Calculated properties

HgHfCl6 (R-3), +3% uniaxial strain along [0001] by r2SCAN+D3(BJ)-ATM => calculated smallest direct gap 2.541 eV
Rb$_2$AuAgTe$_2$ (C2/m), in the Rb$_2$AuAgSe$_2$ lattice by DFT-HSE06 => calculated smallest direct gap 2.097 eV
BaCu$_2$HfS$_4$ (I222), uniaxial strain ε = -1.2% along [100] by DD-RSH-CAM => calculated smallest direct gap 3.195 eV
NiAs-type BaO (P63/mmc) by DFT-HSE06 => calculated smallest direct gap 3.721 eV [measured: BaO (NaCl type, Fm-3m): smallest direct gap 3.98 eV (single crystal, 2 K, direct gap at X point)]